At the DFT (PBEsol) level, cubic GdLa3O (space group Pm-3m, #221) shows an electronic mean free path λ at T = 300 K weighted by contribution to the current of 3.7 nm and an unsigned degree of spin polarization of the electric current of 0.0 %.

According to DFT (PBEsol), orthorhombic Ir5Mn (space group Cmmm, #65) has an electronic mean free path λ at T = 300 K weighted by contribution to the current of 6.8 nm and a transport spin polarization P (majority minus minority) of 22 %.

At the DFT (PBEsol) level, hcp Ni (space group P63/mmc, #194) shows an electronic mean free path λ at T = 300 K weighted by contribution to the current of 57 nm and a transport spin polarization P (majority minus minority) of 85 %.

At the DFT (PBEsol) level, τ-Co21Hf2B6 shows an electronic mean free path λ at T = 300 K weighted by contribution to the current of 11 nm and a transport spin polarization P (majority minus minority) of 76 %.

At the DFT (PBEsol) level, orthorhombic CrTaP (space group Pnma, #62) shows an electronic mean free path λ at T = 300 K weighted by contribution to the current of 2.4 nm and a transport spin polarization P (majority minus minority) of -33 %.

According to DFT (PBEsol), CaMnSb2 (space group P4/nmm) has an electronic mean free path λ at T = 300 K weighted by contribution to the current of 8.8 nm and an unsigned degree of spin polarization of the electric current of 0.0 %.

At the DFT (PBEsol) level, VPt3 (space group Pm-3m) shows an electronic mean free path λ at T = 300 K weighted by contribution to the current of 20 nm and a transport spin polarization P (majority minus minority) of -28 %.